r2SCAN gives the phosphorus–hafnium complex (P<sub>Ge</sub>–Hf<sub>Ge</sub>) in α-quartz GeO<sub>2</sub> (charge +1, C1 symmetry, local vibrational mode: the 9th highest of 9, in a phonon gap) a share of the mode's kinetic energy (on the defect's P) of 0.16, a share of the mode's kinetic energy (on an O 1.52 Å from the defect's P) of 0.16, a share of the mode's kinetic energy (on an O 1.53 Å from the defect's P) of 0.16, a share of the mode's kinetic energy (on an O 1.55 Å from the defect's P, the higher in share of 2 such) of 0.12, a share of the mode's kinetic energy (on a nearby Ge, the higher in share of 2 such) of 0.10 and a share of the mode's kinetic energy (on a nearby Ge, the lower in share of 2 such) of 0.08.

r²SCAN molecular dynamics gives a recoiling S atom in MoS2 (2H polytype, bonded to 3 Mo, 150-atom cell at 0 K, at r2SCAN+rVV10's lattice, kicked along [0.7 0.3 -1 0.48], 31° from pointing at a bonded neighbour, on a line that passes 0.8 Å from the S atom 4.4 Å ahead, one trajectory after a recoil of 51.4 eV) a distance of the struck atom from its site (at 442.21 fs) of 6.52 Å, a distance of the struck atom from its site (at 665.53 fs) of 6.65 Å and a distance of the struck atom from its site (at 992.02 fs) of 6.51 Å.

finite-field PBEsol predicts that those unreacted N-H bonds that were held in place (8 per cell) around the step O-H* + Hf(NMe2)4 → O-Hf(NMe2)3* + HNMe2 on β-Si3N4(0001) with 6.0 OH and 6.0 NH per nm² (1.5 nm² cell) (remark: not checked against measurements; each bond is taken as a local mode) has a summed infrared intensity of their stretches (before the step, field normal to the surface) of 105 km/mol.

HSE06 predicts that near-interface Zn_Hf in an a-HfO<sub>2</sub>/a-InGaZn<sub>4</sub>O<sub>7</sub> stack (depth 1.0 Å in a-HfO<sub>2</sub> from interface 2, CN(O) = 7, E<sub>F</sub> at the a-InGaZn<sub>4</sub>O<sub>7</sub> VBM, chemical potentials from hcp Zn and hcp Hf) (remark: one site in one model; includes a wider rearrangement of the stack; a hybrid's energy for a metal is a doubtful reference; not checked against measurements) has a formation energy (charge +1) of 7.98 eV.

RPBE//r²SCAN+rVV10 gives the reaction Pd(PEt3)* + 2 Cl* → Pd vacancy + PdCl2(PEt3)(g) at a top Pd atom (originally bonded to 4 Cl) on α-PdCl2(110) (1.55 nm² cell) (remark: not checked against measurements) a desorption energy of the etch product of 0.47 eV.

HSE06 on r²SCAN geometries predicts that a Ga atom (bonded to 4 O at 1.81 to 1.94 Å) in amorphous phase of In-Ga-Zn-O with 3:1:1 cation stoichiometry (defect-free, melt-quenched sample 7) (remark: such values missed their lab check; a learned potential made the glass) has a quadrupole coupling C_Q of ⁷¹Ga of 27.6 MHz.

RPBE on r²SCAN+rVV10 geometries predicts that one calcium atom on an unsupported 1T-phase SnS<sub>2</sub> monolayer with one sulfur vacancy on the upper side (remark: the same calculation in r2SCAN+rVV10 missed its lab check; a lower state that displaces an atom of the sheet isn't counted) has a binding energy (at its deepest site, against the free atom, positive if bound) of 3.97 eV and an energy relative to an adatom on the pristine sheet (at its deepest site) of -0.67 eV.

HSE06 gives the zinc–calcium complex (Zn<sub>Ga</sub>–Ca<sub>Ga</sub>) in β-Ga<sub>2</sub>O<sub>3</sub> (space group C2/m) (charge -1, spin 1/2, on the Ga site with 4 O at a mean 1.84 Å and the Ga site with 6 O at a mean 2.00 Å, about C1 symmetry, nucleus: O with 1 Ga at 1.86 Å, 1 Zn at 1.97 Å and 1 Ca at 2.24 Å, with the most spin) a principal ¹⁷O hyperfine value (smallest in size) of 63.0 MHz, a principal ¹⁷O hyperfine value (middle in size) of 64.9 MHz, a principal ¹⁷O hyperfine value (largest in size) of -305 MHz and a core-polarization part of the isotropic ¹⁷O hyperfine coupling of 104 MHz.

HSE06 ΔSCF on r²SCAN+rVV10 geometries gives a surface O atom (bonded to H and Si, and to Hf of the adsorbate; level with the adsorbate-free surface's top heavy atom) beside the adsorbed product of the step O-HfCl3* + AcOH → O-HfCl2(OAc)* + HCl (earlier: HfCl4 binds at O-H and loses Cl as HCl) on (101) surface of α-cristobalite SiO<sub>2</sub> with a single-silanol density of 4.9 nm⁻² (areal coverage of 0.61 per square nanometer) (remark: its lab check passed, but had no case like this; the product may have lower forms) a core-level O 1s binding energy (from the vacuum level of the adsorbate-free surface, calibrated to one measured line) of 539.53 eV and a core-level O 1s binding-energy shift (relative to the substrate's own line) of 1.58 eV.

r²SCAN+rVV10 predicts that an F atom (bonded to Mo, and to Hf of the surface; one of 3 alike) of intact adsorbed MoF6 on HfO<sub>2</sub> (amorphous, 6.7 surface F per nm²) (areal coverage of 0.84 per square nanometer) (remark: one small patch, and a learned potential made the glass; the surface is metastable, as it has a lower form; a bond of the surface opens) has a bond length F-Mo of 2.05 Å, a bond length F-Hf (to the surface) of 2.20 Å and a height above the adsorbate-free surface's top heavy atom of -1.7 Å.

DD-r²SCAN gives a fluorine atom occupying a tellurium lattice site (F<sub>Te</sub>) in zinc-blende CdTe (space group F-43m) (minimum-energy configuration at every charge state) (remark: not checked against measurements) a relaxation volume (charge -1, Fermi level at the valence band top) of -36.5 Å³, a relaxation volume (charge -1, Fermi level at the conduction band bottom) of -49.8 Å³, a slope of the formation energy with tensile biaxial strain in the (001) plane (charge -1, Fermi level at the valence band top, minimum over orientations) of 30 meV/%, a slope of the formation energy with tensile biaxial strain in the (001) plane (charge -1, Fermi level at the valence band top, maximum over orientations) of 129 meV/%, a slope of the formation energy with tensile strain under uniaxial stress along [110] (charge -1, Fermi level at the valence band top, minimum over orientations) of 15 meV/% and a slope of the formation energy with tensile strain under uniaxial stress along [110] (charge -1, Fermi level at the valence band top, maximum over orientations) of 73 meV/%.

r2SCAN predicts that heavily doped InSb (F-43m) with 3.12% substitution of In by Zn ([Zn] = 4.5×10²⁰ cm⁻³) (ordered array of charge-neutral dopants, undoped lattice constants from r2SCAN+rVV10) (remark: not checked against measurements) has a mean linear lattice strain if the cell were freed of -0.259 %, a linear lattice strain per dopant density of -5.75 Å³ and a calculated change in the band gap from the dopants' lattice strain alone of 0.047 eV.

r²SCAN+rVV10 predicts that an antiparallel bilayer of MgCl<sub>2</sub> on PtSe<sub>2</sub> halfway between AbC AcB and AbC BaC stacking (bottom-up stacking notation, uppercase anions, strained into a commensurate 1×1 cell) (remark: not checked against measurements) has an energy relative to AbC AcB stacking of 10.25 meV per unit cell, an interlayer spacing between the facing atomic planes of 3.326 Å and an electrostatic potential step (vacuum above minus below) of 144.5 mV.

one-shot HSE06 on r²SCAN+rVV10 orbitals and geometries gives a free-standing (100) film of 8 cation layers cut from rock salt (Fm-3m) GaN (2×2 cell, with 2 H2O taken up on each face per 36 Å² cell) (remark: not checked against measurements; it may have no barrier to the lower form; sensitive to the arrangement of H; only metastable; the k-mesh can miss a band edge) an ionisation energy (mean of both faces) of 2.04 eV, an electron affinity (mean of both faces) of 0.83 eV and a calculated band gap (counting any surface states) of 1.22 eV.

r²SCAN+rVV10 with HSE06 band edges gives a rhodium atom occupying a lead lattice site (Rh<sub>Pb</sub>) in B1 PbS (remark: this method missed its lab check) a highest stable charge of 1 e.

r2SCAN gives an O atom (bonded to 1 Ga and 2 Zn; 3.80 Å from the defect) at interstitial H (charge +1; as a hydroxyl; nearest metals Zn at 2.4 Å, Zn at 2.4 Å, Zn at 2.6 Å, Ga at 2.7 Å and Zn at 2.7 Å) in amorphous Ga-Zn mixed oxide with a molar Ga-to-Zn ratio of 1:1 (remark: not checked against measurements; a learned potential made the glass; includes a lasting rearrangement of the glass; without the cell's charged background, about 0.2 eV higher per unit of positive charge; with the core hole its sign may differ) an initial-state O 1s binding-energy shift (relative to its element's mean in the defect-free film) of -0.47 eV and an initial-state O 1s binding-energy shift (relative to the same atom without the defect) of -0.01 eV.

r2SCAN predicts that interstitial argon diffusion in TaN (space group P-62m) (on the way Ar takes a site of N and pushes that atom out, at the highest saddle for diffusion along [001], Ar next to 4 Ta and 2 N, host Ta/N displaced off the lattice sites) has a Bader charge of Ar of -0.29 e and a Bader volume of Ar of 13.8 Å³.

HSEsol predicts that the strontium–hafnium complex (Sr<sub>La</sub>–Hf<sub>Al</sub>) in rhombohedral perovskite LaAlO<sub>3</sub> (minimum-energy configuration at every charge state) (remark: rough, as the host's stress is far from linear; the supercell may bias an open shell's anisotropy; not checked against measurements) has a slope of the formation energy with tensile biaxial strain in the (001) plane (charge +1, Fermi level at the valence band top) of -343 meV/%, a slope of the formation energy with tensile strain under uniaxial stress along [100] (charge +1, Fermi level at the valence band top, minimum over orientations) of -98 meV/% and a slope of the formation energy with tensile strain under uniaxial stress along [100] (charge +1, Fermi level at the valence band top, maximum over orientations) of -27 meV/%.

collision-limit rate theory on ωB97M-V//ωB97X-D3(BJ) gives the homogeneous gas-phase protolytic reaction between HfH<sub>3</sub>(CH<sub>3</sub>O) and H<sub>2</sub> producing HfH<sub>4</sub> and CH<sub>3</sub>OH (remark: this method missed its lab check on rates; no saddle was found, and the real rate may be far lower) a log10 of an upper bound on the reaction probability per collision (100 °C, high-pressure limit) of -29.5, a log10 of an upper bound on the reaction probability per collision (200 °C, high-pressure limit) of -23.2, a log10 of an upper bound on the reaction probability per collision (300 °C, high-pressure limit) of -19.1 and a log10 of an upper bound on the reaction probability per collision (400 °C, high-pressure limit) of -16.2.

harmonic transition-state theory on RPBE//rev-vdW-DF2 predicts that the reaction Ir(Cp)* + O* → Ir(cyclo[CCHCHCHCH])* + OH* on Ir(100) (remark: an adsorbate's ring lies on the surface, and has nearly left its metal) has a log10 of the backward rate constant in s⁻¹ (300 °C, per site at unit coverages) of 5.5.

r²SCAN+rVV10 gives the etch step H2O2(g) → H2O (near the surface, with no covalent bond to it) + O (on the site's own Si and its neighbour Si), with the surface's Si-Si (the named bond) parted (the first reaction of H2O2 near the Si-Si chain bond of (*Si)(*SiH)2SiF) on (110)-oriented silicon in which every top surface atom carries one H atom (lateral cell size: 1.25 nm²) a change in the cell's outward dipole (at the transition state, from the surface before the step) of -0.07 e Å, a Hirshfeld charge of the reacting Si atom (at the transition state) of 0.20 e and a change in the cell's outward dipole (with the products adsorbed, from the surface before the step) of -0.19 e Å.

PBEsol ΔSCF on r²SCAN+rVV10 geometries predicts that an N atom (bonded to H and 2 C, and to Ti of the surface) of intact adsorbed HNEtMe on bare TiN(100) (coverage 0.86 per nm²) (remark: its lab check passed, but had no case like this; the hole is probably overscreened in this small cell) has a core-level N 1s binding energy (from the Fermi level, calibrated to one measured line) of 400.92 eV and a core-level N 1s binding-energy shift (relative to the substrate's own line) of 3.49 eV.

r²SCAN on r²SCAN+rVV10 geometries gives the reaction Ge-Se + H2O → Ge-OH + H-Se of one molecule with one Ge-Se bond in non-crystalline GeSe (single 2.43 Å Ge-Se bond singled out for a low TS, attacked Ge center bearing 2 Se and 2 Ge, outgoing Se attached to 2 Ge with its other bond 94° from the one that breaks) (remark: not checked against measurements; a learned potential made the glass) an energy of the molecule beside the bond before it reacts (relative to the free gas and the empty glass) of -0.05 eV.

HSE06 gives a cobalt atom occupying an aluminum lattice site (Co<sub>Al</sub>) in wurtzite AlN (charge -1, spin 3/2, about C3v symmetry, nucleus: Al with 4 N at 1.84 to 1.91 Å, 3.11 Å from the atom with the most spin, mean of 6 alike) (remark: the isotropic part lacks core polarization) a principal ²⁷Al hyperfine value (smallest in size) of 0.37 MHz, a principal ²⁷Al hyperfine value (middle in size) of 0.69 MHz and a principal ²⁷Al hyperfine value (largest in size) of 2.23 MHz.

rev-vdW-DF2 gives an ordered monolayer of the phosphonic acid C12H27O3P (R-PO(OH)2 → RPO3H* + ½ H2, R = dodecyl) on bare NiAl(110) (4.33 molecules per nm², 1 per cell) (remark: this kind of calculation missed its lab check; such changes were mostly too negative) a change in work function on coating of -1.91 eV.

r²SCAN+rVV10 predicts that HF-dosed m-WO<sub>3</sub>(001), initially clean, at an uptake of 0.9 HF nm⁻² (in-plane supercell area: 1.08 nm2) has a mean Bader charge before the modification (surface W bonded to 1 F of the added atoms) of 3.13 e, a mean Bader charge after the modification (surface W bonded to 1 F of the added atoms) of 3.17 e, a mean length of the intact back bonds to O before the modification (surface W bonded to 1 F of the added atoms) of 1.851 Å and a mean length of the intact back bonds to O after the modification (surface W bonded to 1 F of the added atoms) of 1.862 Å.

r²SCAN on HSE06 geometries gives the scandium–boron complex (Sc<sub>Si</sub>–B<sub>C</sub>) in 4H-SiC (4H polytype, charge -1, spin 1/2, on the hexagonal site of C and the quasi-cubic site of Si, about Cs symmetry, nucleus: C with 4 Si at 1.86 to 1.90 Å, 2.82 Å from the atom with the most spin, mean of 2 alike) a net spin on the atom (in its Voronoi cell) of 0.043 electrons.

RPBE//rev-vdW-DF2 predicts that Rh(hfac)(CO)<sub>2</sub>* → Rh(hfac)(CO)* + CO* on Rh(211) + 10.1 H/nm² (1.78 nm² cell, hfac: hexafluoroacetylacetonate) has an energy of the transition state relative to the gas-phase reactant of 0.26 eV.

transition-state theory on r²SCAN+rVV10 with PBEsol's prefactor gives an Os adatom on Ti(0001) (remark: this method missed its lab check on barriers) a rate per path of hopping in the easiest direction (25 °C) of 1.8e+08 s⁻¹, a rate per path of hopping in the easiest direction (100 °C) of 1.1e+09 s⁻¹, a rate per path of hopping in the easiest direction (250 °C) of 9.5e+09 s⁻¹ and a rate per path of hopping in the easiest direction (400 °C) of 3.1e+10 s⁻¹.

r²SCAN on r²SCAN+rVV10 geometries predicts that an isolated slab with 6 metal-atom layers built from bulk P42/nmc Hf<sub>0.5</sub>Zr<sub>0.5</sub>O<sub>2</sub> in the (101) orientation (indexed on a 3.6 × 3.6 × 5.2 Å cell, Hf and Zr in alternate planes, with 2 H2O taken up on each face, doped with 1 La for Hf and 1 interstitial H per 45 Å² cell, dopants in the outermost cation layer at the face with the higher vacuum level before doping) (remark: the same calculation in r2SCAN+rVV10 missed its lab check) has a segregation energy from the film's middle (negative if favorable) of -1.551 eV per La.

harmonic transition-state theory on r²SCAN+rVV10//rev-vdW-DF2 predicts that *AlHI → *AlH + *I on Ni<sub>2</sub>Al<sub>3</sub>(10-11) (Al-terminated) (remark: the same calculation in rev-vdW-DF2 missed its lab check on barriers; the saddle has no imaginary mode on a rigid slab) has a log10 of the forward rate constant in s⁻¹ (200 °C) of 9.6, a log10 of the forward rate constant in s⁻¹ (300 °C) of 10.1, a log10 of the forward rate constant in s⁻¹ (400 °C) of 10.4 and a log10 of the backward rate constant in s⁻¹ (300 °C, per site at unit coverages) of 5.3.

r²SCAN+rVV10 gives an anatase cell of 16 TiO<sub>2</sub> units with indium replacing 1 of the titanium atoms and 1 Li in the interstices (lowest in energy of the configurations tested, no applied stress, space group Pm) (remark: not checked against measurements) a mean bond length of In of 2.101 Å, an effective coordination number of In of 5.8, a mean bond length of Ti of 1.948 Å, an effective coordination number of Ti of 5.9, a mean bond length of Li of 1.932 Å and an effective coordination number of Li of 4.5.